monoclinic GaAlB$_2$N$_4$ (space group Pm); evGW@r2SCAN; calculated min. direct gap: 6.220 eV
rhombohedral YZn$_3$InO$_6$ (space group R3m); HSE06; calculated min. direct gap: 2.441 eV